Simulation summary

DFT (r2SCAN) predicts that the Cl-H pair (Cl off-centre on a vacant Ru site and interstitial H) in Ru in P63/mmc (96-site supercell, 2.13 Å apart, sharing no host neighbours, Cl beside 3 Ru, H beside 3 Ru) has a d_min(H-Ru) of 1.77 Å.
r2SCAN on r2SCAN+rVV10 geometries predicts that an N atom (in Cl3H2NW; bonded to 2 H and W) of the adsorbed product of the step O-WCl4* + NH3 → O-WCl3(NH2)* + HCl (earlier: WCl5 binds at O-H and loses Cl as HCl) on SiO2(101) (α-cristobalite, single SiOH: 4.9 nm⁻²) (coverage 0.61 per nm²) (remark: the product may have lower forms) has an atoms-in-molecules (AIM) charge on N in the ground state of -1.21 e, a q_Bader(N) with the core hole (hole charge included) of -1.24 e and a screening electrons gained by the adsorbate with the core hole (Bader count, which overstates charge transfer) of 0.20.
r2SCAN+rVV10 predicts that the etch step *OH + *OH → *O + H2O(g) (H2O forming from OH and a neighbouring OH; once the site has reacted with 2 HCl) on bare α-Al2O3(1-102) slab (1.22 nm² cell) (remark: the initial surface may have a lower form) has a ZPE correction to the activation barrier of -0.12 eV and a zero-point contribution to the reaction energy, to separated products of -0.13 eV.
r2SCAN+rVV10 gives initially bare W(100), after adsorbing 15.0 F per nm² (0.80 nm² cell) (remark: r2SCAN+rVV10's magnetism here may be an artefact) a mean Bader charge before modification of surface W bonded to 3 F of the added atoms of -0.11 e, an average Bader charge on surface W atoms with 3 added F, after surface modification of 1.03 e, an initial mean bond distance to back-bonded W neighbours, intact bonds, for surface W that takes up 3 added F of 2.730 Å and a mean W–W back-bond length after modification, intact back bonds of surface W bonded to 3 added F of 2.888 Å.
PBEsol on HSE06 geometries predicts that V_O–Nb_Hf in monoclinic hafnia (charge -2, spin 1/2, on the O site with 4 Hf at a mean 2.20 Å, about C1 symmetry, nucleus: O with 3 Hf at 2.12 to 2.15 Å and 1 Nb at 2.26 Å, 2.26 Å from the atom with the most spin) has an isotropic hyperfine parameter a for ¹⁷O of -1.57 MHz, an anisotropic ¹⁷O hyperfine coupling constant b (A∥ = a + 2b) of -3.92 MHz, a ¹⁷O nuclear quadrupole coupling e²Qq/h of -0.81 MHz and a ∫(ρ↑ − ρ↓) dV over the atom's Voronoi cell of 0.045 electrons.
PBEsol on rescaled r2SCAN geometries predicts that C bound to the V vacancy in VSi2 (vanadium disilicide) in No. 180 (remark: not checked against measurements) has a log₁₀(N_vac/N_host) for a trapped C fraction of 0.5 at T = 100 °C of -11.3, a log₁₀(N_vac/N_host) for a trapped C fraction of 0.5 at T = 400 °C of -6.7 and a log₁₀(N_vac/N_host) for a trapped C fraction of 0.5 at T = 800 °C of -4.6.
RPBE//rev-vdW-DF2 predicts that the decomposition of surface-bound CH4 to surface-bound CH3 and H on Si-terminated IrSi(011) (b < a < c) bearing an F precoverage of 10.2 per nm² (1.57 nm² cell) (remark: the layer has a lower arrangement that the search missed; the surface itself rearranges; the layer rearranges into a lower form than its reference; the search may have missed a lower arrangement of the layer; may include a further rebuilding of the surface; a reactant or product has no intact minimum) has an ETS relative to the gas-phase reactant of 1.68 eV and a ΔΔE_TS (covered − clean, each vs. gas phase) of 0.33 eV.
PBEsol on HSE06 geometries gives Sc_Si–C_Si in 4H-silicon carbide in No. 186 (4H polytype, charge 0, spin 1/2, on the hexagonal site of Si and the quasi-cubic site of Si, about Cs symmetry, nucleus: C with 4 Si at 1.88 to 1.89 Å, 2.93 Å from the atom with the most spin) a carbon-13 contact hyperfine coupling of 10.0 MHz, a ¹³C anisotropic hyperfine parameter b (A∥ = a + 2b) of 4.51 MHz and a ∫(ρ↑ − ρ↓) dV over the atom's Voronoi cell of 0.042 electrons.
DFT-PBEsol gives a lone Mn ad-atom on Hf(0001) (remark: the same calculation in r2SCAN+rVV10 missed its lab check on barriers; the adatom is metastable, as it's lower once it enters or rearranges the surface) a lowest hopping diffusion barrier of 0.050 eV.
transition-state theory on rev-vdW-DF2//r2SCAN+rVV10 gives the reaction CH3* + H* → CH4(g) (recombinative desorption) at two top atoms that face each other across a trough (Si-CH3 and Si-H) on otherwise H-terminated Si(110) (1.25 nm² cell) (remark: r2SCAN+rVV10 missed its lab check on barriers) a log10 of the rate constant in s⁻¹ from the start of the path at 400 °C of -6.9, a log10 of the rate constant in s⁻¹ from the start of the path at 600 °C of -2.2, a log10 of the rate constant in s⁻¹ from the start of the path at 800 °C of 0.7 and a log10 of the rate constant in s⁻¹ from the start of the path at 1000 °C of 2.7.
DFT (r2SCAN) gives a Ga atom (bonded to 4 O; 2.66 Å from the defect) (the lower in coupling of 2 such) at an O vacancy with two H 2.7 and 4.2 Å away (charge +2; as one H on metal and a hydroxyl; the missing O was bonded to 3 Ga; the metals nearest to the vacant site are Ga at 2.0 Å, Ga at 2.1 Å, Ga at 2.4 Å, Ga at 2.8 Å and Ga at 3.4 Å) in amorphous Ga-Zn oxide (Ga:Zn = 5:1) (remark: such values missed their lab check; a learned potential made the glass) a ⁷¹Ga quadrupolar coupling constant C_Q of 19.3 MHz and a ηQ of 0.14.
HISS + one-dimensional multiphonon theory with HSE06 coupling predicts that Sn_Ga–N_O in InGaZnO4 (IGZO) in No. 10 (with its cations ordered, on the O site with 2 Ga + 2 Zn neighbours at a mean 2.03 Å, net spin 1 μB at charge +3 and 0 μB at charge +2) (remark: one charge is never the lowest (negative U); the pair isn't bound at some charges; other routes probably dominate; such values missed their lab check badly, and real capture can be far faster) has a direct MPE electron capture cross section at 300 K (initial charge +3) of 2.2e-17 cm².
transition-state theory on r2SCAN+rVV10 predicts that the ligand transfer F* + Zn(CH3)2 → CH3* + ZnF(CH3), which hands CH3 to a top Al atom (originally bonded to 4 F and 2 O) on amorphous AlOF (1.39 nm² cell) (remark: this method missed its lab check on barriers; a higher saddle may lie on the way; a lower path may exist; one site of one small amorphous model; the barrier may be largely the molecule's release from another site; the products lie above the transition state; the starting site has a lower form) has a log10 of the reaction rate per free site (s⁻¹) from the gas at 1 Torr and 150 °C of -5.1, a log10 of the reaction rate per free site (s⁻¹) from the gas at 1 Torr and 250 °C of -4.0, a log10 of the reaction rate per free site (s⁻¹) from the gas at 1 Torr and 350 °C of -3.2, a log10(k/s⁻¹) from the adsorbed state at 150 °C of -1.6, a log10(k/s⁻¹) from the adsorbed state at 250 °C of 1.0 and a log10(k/s⁻¹) from the adsorbed state at 350 °C of 2.8.
rev-vdW-DF2//r2SCAN+rVV10 gives the ligand transfer F* + GeCl4 → Cl* + GeFCl3, which hands Cl to a top Si atom (originally bonded to 3 N and 1 F) on β-Si3N4(0001) with 6.0 F and 6.0 NH per nm² (1.50 nm² cell) (remark: r2SCAN+rVV10 missed its lab check on barriers) a reaction barrier with respect to the adsorbed reactant of 2.40 eV, a relative energy of the transition state, with the separated reactants as zero of 2.06 eV, an energy barrier of the back reaction from the adsorbed products of 1.74 eV and a maximum energy climb along the path through desorption, from any state to a later one of 2.40 eV.
DFT (r2SCAN) gives interstitial hydrogen in amorphous indium gallium tin oxide (In:Ga:Sn = 4:1:1) (remark: a learned potential made the glass; not checked against measurements; the RPA puts such levels lower in energy; some of its traps are shallow in r2SCAN, and may ionise in a larger cell) a transition energy E(+1/-1), standard deviation over sites of 0.31 eV and a σ[ε(+1/-1)] over sites, any downhill hops included for each charge state of 0.29 eV.
HSE06 on r2SCAN geometries gives V_Sb at the Al core of the 30° Shockley partial dislocation in AlSb (aluminum antimonide) in No. 216 (Burgers vector 1/6⟨112⟩, line along ⟨110⟩, glide plane (111), core structure: glide set, with its core atoms paired along the line, one defect per 17.5 Å of line) (remark: the same calculation in r2SCAN missed its lab check in Si; includes the potential of a charged line, which depends on the cell) a binding energy to the dislocation in charge state -1 (positive = attractive) of 1.02 eV and a binding energy to the dislocation in charge state +1 (positive = attractive) of 1.03 eV.